Calculated properties

| Crystal | Symmetry | System | Method | Remark | Result |
|---|---|---|---|---|---|
| reaction HfHCp(NH)* → HfH(Cp)* + NH* on Hf/N-terminated HfN(100) | - | - | RPBE//rev-vdW-DF2 | - | activation barrier relative to the adsorbed reactant 2.09 eV |
| monoclinic Ga2O3 | - | pair made of a Ga vacancy and a Zr-on-Ga substitution (VGa–ZrGa), on the Ga site with 4 O neighbours at a mean 1.84 Å and the Ga site with 4 O neighbours at a mean 1.84 Å, net spin 2 μB at charge +2 and 1 μB at charge +1 | DD-r2SCAN | the same atoms are lower as another defect; one charge is never the lowest (negative U); the pair isn't bound at some charges; the host also self-traps holes; such values missed their lab check | vertical emission energy for radiative hole capture at charge state +1 0.33 eV; vertical valence-band-to-defect transition energy, initial charge +2 4.63 eV |
| a-In-Ga-O (cation ratio In:Ga = 1:2) | - | nearest metal to an H on metal at an O vacancy holding two H (charge +2) | HSE06 on r2SCAN geometries | such values missed their lab check; a learned potential made the glass; some sites aren't minima in HSE06; some sites include a lasting rearrangement of the glass | mean absolute ⁷¹Ga quadrupolar coupling constant C_Q over 8 sites where that atom is Ga 26.2 MHz; lowest absolute value of e²qQ/h (C_Q) for ⁷¹Ga among 8 such sites occupied by gallium 13.2 MHz; greatest absolute value of e²qQ/h (C_Q) for ⁷¹Ga among 8 such sites occupied by gallium 38.4 MHz; ⁷¹Ga NMR C_Q magnitude spread (1σ, 8 sites where that atom is Ga) 8.2 MHz; mean ⁷¹Ga NQCC magnitude C_Q, averaged over the 4 sites bonded to 3 O and 1 H 23.3 MHz; mean ⁷¹Ga NQCC magnitude C_Q, averaged over the 4 sites bonded to 4 O and 1 H 29.0 MHz |
| Ti2N | P4_2/mnm | Re diffusion via vacancies, on Ti's site, paired with a vacancy of Ti | RPBE on r2SCAN geometries | the same calculation in r2SCAN missed its lab check | activation energy for diffusion with a frozen-in vacancy concentration 3.08 eV |
| N on O's site with added H near the interface of amorphous Al2O3 on bixbyite In2O3(001) | - | 2.5 Å into the bixbyite In2O3 from interface 1 | HSE | one site in one model; includes a wider rearrangement of the stack; the passivant doesn't stay bonded at the defect; not checked against measurements | energy gain on capture of a free H atom (positive if bound) without change of the charge state +3 2.45 eV |
| polar Pca2₁ HfO2 containing Sc on 6.25% of cation sites together with compensating O-site vacancies on 1.56% of O sites | - | (111) film at -2% biaxial strain, one quasi-random Hf30Sc2O63 cell, uniform polarization reversal with the polar and spacer layers swapping roles | GGA-PBEsol | not checked against measurements | ferroelectric switching barrier 61.5 meV per formula unit; energy of the switched state referenced to the as-built state, dopants staying on the same sites 16.9 meV per formula unit; ½ΔP on switching, c-axis component 55.3 μC/cm² |
| interstitial O near the interface of SiO2 on Si(001) subjected to 1.5% biaxial tensile strain | - | 5.1 Å into the amorphous SiO2 from interface 2, bonded to 1 O + 1 Si at charge 0, bonded to 2 Si at charge -2, Fermi level at the VBM of Si, against O2 molecules | HISS | one site in one model; not converged with the cell's size; its depth differs with its charge; not checked against measurements | ΔH_f (q = -2) 2.79 eV |
| gaseous AlMe2(dmp) | - | name: (3-dimethylaminopropyl)dimethylaluminium | binary-encounter-Bethe (BEB) theory on G0W0 levels//ωB97X-D3(BJ) | this method missed its lab check | total electron-impact ionization cross section at the peak 27.1 Å² |
| α-cristobalite SiO2(101) with 4.9 single silanols per nm² | - | reaction O-Mn(EtCp)* + H2S → O-Mn(SH)* + EtCpH (co-reactant's ligand exchange; following O-H* + Mn(EtCp)2 → O-Mn(EtCp)* + EtCpH; the grafted Mn is bonded to one O and one OH of the surface), 1.63 nm² cell | RPBE//r2SCAN+rVV10 | not checked against measurements | adsorption energy prior to reaction, negative for binding -0.11 eV; ΔE_rxn from the separated reactants to the separated products -0.42 eV; energy of the separated products relative to the separated reactants, at the best site found -0.49 eV; reaction energy ΔE, separated reactants → adsorbed products (before desorption) -0.35 eV; desorption energy of the gaseous product -0.07 eV |
| MFM capacitor at 0 V (ferroelectric: Pca21 Hf0.5Zr0.5O2 (111), both electrodes: Pt (111)) | - | 6 cation planes thick, ordered alloy, fcc Pt strained to fit the film, abrupt single-domain model, polarization counted from cubic fluorite, polarized from bottom to top, with one O vacancy just above cation plane 5 from the bottom (by its place in the cubic fluorite), on a site that is threefold in the bulk, one per 45 Å², neutral cell | PBEsol on r2SCAN+rVV10 geometries | not checked against measurements; an electrode reconstructed; the vacancy moved to another sort of site, and these values are for that one | formation energy of a vacancy with respect to O2 at 0 K, without correction 2.98 eV |
| clean W(110) | - | O atom (in C4H10AlO; bonded to C and Al, and to W of the surface) of the adsorbed product of the step AlMe2(OiPr) → AlMe(OiPr)* + Me*, coverage 0.88 per nm² | PBEsol ΔSCF on r2SCAN+rVV10 geometries | not checked against measurements; the product may have lower forms | core-level O 1s binding-energy shift (relative to O bonded to C and Al in gaseous AlMe2(OiPr), after adding the adsorbate-free surface's work function) -0.19 eV |
| Re | P6_3/mmc | free-standing (0001) nanofilm (thickness 2.9 nm), 13 atomic layers, 300 K, current along [11-20], by projection on atomic spheres | r²SCAN | a lower magnetic state may have been missed | layer-resolved ballistic conductance fraction (layer 7 from the top) 8.6 % |
| amorphous In2O3 (a-In2O3) | - | In atom (bonded to 6 O; 3.49 Å from the defect) at an O vacancy holding two H (charge 0; as two H on metals; the missing O was bonded to 3 In; nearest metals In at 2.2 Å, In at 2.3 Å, In at 2.4 Å, In at 3.2 Å and In at 3.2 Å) | HSE06 on r2SCAN geometries | such values missed their lab check, which had only other elements; a learned potential made the glass | ¹¹⁵In quadrupolar coupling constant C_Q 96 MHz |
| outward diffusion of F at the Mo(100) surface | - | the most weakly bound atom of an adsorbed layer of 10.1 F atoms/nm² (8 per cell), with the others left on the surface, from its most stable site 2.15 to 4.3 Å deep to that up to 2.15 Å deep | rev-vdW-DF2 | not checked against measurements; not the effective barrier, as the route passes a lower minimum that would trap the atom | energy of the saddle point relative to the starting site, without zero-point energy 0.07 eV |
| a-In-Zn-O (cation ratio In:Zn = 2:1) | - | O atom (bonded to 1 In and 2 Zn; 3.35 Å from the defect) at an O vacancy holding two H (charge +2; as one H on metal and a hydroxyl; the missing O was bonded to 4 In; nearest metals In at 1.9 Å, In at 2.4 Å, In at 2.5 Å, In at 2.9 Å and Zn at 3.5 Å) | LAK on r2SCAN geometries | such values missed their lab check; a learned potential made the glass | NQCC C_Q for ¹⁷O -1.90 MHz |
| gas-phase reaction Ru(C2H5)Cp(CO)2 + Si(NH2)(OSiH3)3 → Ru(NHSi(OSiH3)3)Cp(CO)2 + C2H6 | - | second reactant: a molecular model of an amino group on oxide; surface modeled: silicon oxynitride | r2SCAN-D4//ωB97X-D3(BJ) | not checked against measurements | enthalpy change from reactants to products at 298 K -2.0 kJ mol⁻¹ |
| Mg-W co-doped Pbcn Hf0.5Zr0.5O2 (6.25 cat.% Mg, 6.25 cat.% W) | - | stress-free, one quasi-random Hf14Zr14Mg2W2O64 cell | r2SCAN+rVV10 | not checked against measurements | energy above the polar orthorhombic phase (Pca2_1) 54.8 meV per formula unit |
| hexagonal GaN | - | pair made of an interstitial F atom and a P-on-N substitution (F_i–P_N), charge -1, Cs symmetry | HSE06 at r2SCAN's lattice | the structure may be metastable in r2SCAN | average F–Ga bond length over 2 bonds to the defect F 1.950 angstrom |
| HfZrO4 | P-1 | Br on O's site, an ordered alloy, on the 2i site with 1 Hf + 2 Zr + 1 O neighbours at a mean 2.20 Å | HSE | a further charge may be stable; this method missed its lab check | highest stable defect charge state 3 e |
| interstitial germanium near the interface of a HfO2/SiO2 stack on Si0.75Ge0.25(001) strained to the Si lattice | - | 1.4 Å into the amorphous SiO2 from interface 4, the lower (001) face of Si0.75Ge0.25 against SiO2, bonded to 3 O at charge +2, bonded to 1 H + 1 O + 2 Si at charge 0, Fermi level at the VBM of Si0.75Ge0.25, against Ge | r²SCAN | one site in one model; the defect moves or rebonds away from this site; not converged with the cell's size; not checked against measurements | ΔH_f (q = 0) 0.54 eV |
| aqueous-phase oxidation of the Ge-Ge bond of GeH(OH)2-GeH3 (Ge cluster model) by H2O2 + HCl | - | 3 further explicit waters, etchant at 1 mol/L, its parts already together, multistep oxidation | ωB97M-V/C-PCM//B3LYP-D4 | this method missed its lab check; the change with temperature is unreliable; B3LYP-D4 and ωB97M-V disagree, so the saddle may be misplaced; probably too high, as this functional overestimates saddles with a long O-O bond; ωB97M-V's barriers for Ge and SiGe are far above those from measured etch rates | log10 of the reaction rate per bond in 1/s from the Eyring equation at 80 °C with the preassociated etchant complex at 1 M -9.5 |
| gaseous Zr(SiH3)(OMe)3 | - | name: trimethoxo(silyl)zirconium | binary-encounter-Bethe (BEB) theory on G0W0 levels//ωB97X-D3(BJ) | not checked against measurements | ionization rate constant K_iz for Maxwellian electrons at T_e = 2 eV 8.5e-16 m³/s; ionization rate constant K_iz for Maxwellian electrons at T_e = 3 eV 6.1e-15 m³/s; ionization rate constant K_iz for Maxwellian electrons at T_e = 5 eV 3.6e-14 m³/s; ionization rate constant K_iz for Maxwellian electrons at T_e = 10 eV 1.8e-13 m³/s |
| thermal Cu ALD on Cu(111) (Cu(acac)2 + SiH4) | - | doses: 10 Pa for 2 s then 100 Pa for 10 s, with 5 s purges, acac: acetylacetonate | a mean-field microkinetic model on RPBE//rev-vdW-DF2 (worse than guessing on published processes) | this model missed its lab check; the precursor already loosens a ligand as it lands; the model has no sink for the precursor's carbon, so any that stays limits growth; no growth of Cu, with solid Si favoured; that may be false, as this functional puts deposition too far uphill | net growth per cycle of copper at a deposition temperature of 200 °C 0.00 atoms/nm²; net growth per cycle of copper at a deposition temperature of 300 °C 0.00 atoms/nm²; net growth per cycle of copper at a deposition temperature of 400 °C 0.00 atoms/nm² |
| bare RuO2(110) | - | ordered monolayer of the carboxylic acid C5H10O2 (R-COOH → RCOO* + H*, R = butyl, H* on a surface anion), 3.4 molecules per nm², 2 per cell | optB88-vdW on rev-vdW-DF2 geometries | not checked against measurements; r2SCAN+rVV10's magnetism here may be an artefact; noisy by about 0.05 eV | bare-substrate work function 5.76 eV |
| amorphous In-Ga oxide (In:Ga = 2:1) | - | O atom (bonded to 1 In and 3 Ga; 3.78 Å from the defect) at interstitial H (charge -1; as H on metal; nearest metals In at 1.8 Å, In at 1.8 Å, Ga at 3.0 Å, Ga at 3.1 Å and In at 3.3 Å) | LAK on r2SCAN geometries | such values missed their lab check; a learned potential made the glass; usually not the lowest form at this charge; the sign means little, as η is near 1 | NQCC C_Q for ¹⁷O 1.94 MHz |
| clean Ge(001) 2×1 | - | reaction Al(CH3)3(g) → Al(CH3)2* + CH3* (dissociative adsorption; the two halves go to the two atoms of one dimer) at whichever two nearby dimer atoms give the lowest path (bare Ge and bare Ge), 2.56 nm² cell | r2SCAN+rVV10 | this method missed its lab check on barriers; no saddle was found | activation energy from the start of the reaction path 0.00 eV |
| amorphous Si2N2O with surface concentrations [NH2] = 1.7 nm⁻², [OH] = 3.4 nm⁻² and [NH] = 3.4 nm⁻² | - | etch step (*NH)2(*O)Si(OH) + HF(g) → (*NH)2SiF(OH) + *OH (HF breaking the Si-O back bond), at the Si that starts bonded to O at 1.62, O at 1.66, N at 1.70 and N at 1.73 Å, whose 1.66 Å bond breaks, 1.18 nm² cell | transition-state theory on rev-vdW-DF2//r2SCAN+rVV10 | r2SCAN+rVV10 missed its lab check on barriers; a higher saddle may lie on the way; its edge-sharing tetrahedra may be unusually reactive; one patch of a glass that a learned potential made; one site of one small amorphous model; the surface is metastable, as it has a lower form | log10(r/s⁻¹) for barrier crossing per vacant site from the gas at 1 Torr and 250 °C -6.2; log10(r/s⁻¹) for barrier crossing per vacant site from the gas at 1 Torr and 600 °C -2.6; log₁₀ of the surface reaction rate constant k (s⁻¹) from the adsorbed state at 25 °C -17.0; log₁₀ of the surface reaction rate constant k (s⁻¹) from the adsorbed state at 250 °C -4.1; log₁₀ of the surface reaction rate constant k (s⁻¹) from the adsorbed state at 600 °C 2.7 |
| a-Ga-Zn-O (cation ratio Ga:Zn = 2:1) | - | Zn atom (bonded to 3 O; to 4 O without the defect; 3.65 Å from the defect) at interstitial H (charge -1; as H on metal; nearest metals Ga at 1.5 Å, Zn at 2.2 Å, Ga at 2.7 Å, Ga at 3.2 Å and Zn at 3.7 Å) | r²SCAN | such values missed their lab check; a learned potential made the glass; usually not the lowest form at this charge | ⁶⁷Zn quadrupole coupling constant (C_Q) 49.1 MHz; quadrupolar asymmetry 0.72 |
| initially bare Al(111), then modified (added O: 14.5 per nm²) | - | recoil ejection of O from the surface, kick along the outward normal to the O atom, which has 3 O-Al bonds to the surface and is outermost, 0.83 nm² cell at 0 K | RPBE on r2SCAN geometries | the same calculation in r2SCAN missed its lab check on differences between elements' cohesive energies | energy required to fully detach neutral O without re-optimisation of any atomic positions 7.90 eV |
| clean wurtzite ZnO(10-10) | - | ordered monolayer of the carboxylic acid C13H26O2 (R-COOH → RCOO* + H*, R = dodecyl, H* on a surface anion), 2.98 molecules per nm², 1 per cell | rev-vdW-DF2 | this kind of calculation missed its lab check | SAM thickness (uncoated surface's top atom to molecules' top atom, H atoms excluded) 10.6 angstrom |
| the aqueous cleavage of the Si-Si bond of Si(SiH3)(OH)2-SiH3 (a cluster model of silicon) by HF2⁻ | - | 4 further explicit waters, etchant at 1 mol/L, associative path | PBE0-D3(BJ)/SMD//B3LYP-D4 | this method missed its lab check | activation free energy at 25 °C (largest rise from the reactants or any earlier minimum) 48.3 kJ mol⁻¹; base-10 logarithm of the per-bond Eyring rate in s⁻¹ at 25 °C and an etchant concentration of 1 mol L⁻¹ 4.3 |
| bare Ru(0001) | - | band of the rock of CH3 bonded to C (the 3rd highest in wavenumber of 4 such; 2 modes per cell) at the reacting site before the step ZnEt* → Zn* + Et* (earlier: ZnEt2 dissociates at its bond to Et), 1.0 nm² cell | r2SCAN+rVV10 | - | fraction of the band's vibrational character from the assigned motion 67 % |